Computed values

formula & case & method & remark & ε(+2/+1) − E$_{VBM}$, 4H-SiC [eV] \\
\hline
a C vacancy near the interface of SiO2 on 4H-SiC(1-100) & 2.0 Å into the 4H-SiC from interface 1, at a site bonded to 4 Si & r2SCAN meta-GGA & one site in one model; the defect moves or rebonds away from this site; includes a wider rearrangement of the stack; the same calculation in HSE06 missed its lab check & 1.07 \\